Simulation summary

Calculations on a Nb-for-Re substitution in rhenium trioxide (ReO3) [P6322, hexagonal] (doped with 25% niobium and biaxially strained by +1.5% in the (0001) plane) with PBEsol yield a length of lattice vector a of 4.920 Å, a cell parameter along the c axis of 4.478 Å, an average of the 6 shortest interatomic distances from the doping site of 1.972 Å and a volumetric strain based on volume per atom of 1.823 %.

Calculations on a Pb-for-In substitution in delafossite copper indium oxide (1 out of 7) with r²SCAN+rVV10 yield a computed maximum bandgap in the neighbourhood of the Fermi energy of 1.476 eV and a computed electronic gap between occupied and empty levels of 0.000 eV.

Calculations on an Ag-for-Ni substitution in Sn4NiCo [P4/mmm, tetragonal] (1 out of 4) with MACE-MPA-0 (machine-learned potential) yield a substitution energy of 0.98 eV.

Calculations on the (110) facet of ordered PbS0.5Se0.5 [P4mm, tetragonal] (9.2-Å-thick slab) with HSE06@PBE yield a conduction band minimum below the vacuum level of 3.50 eV.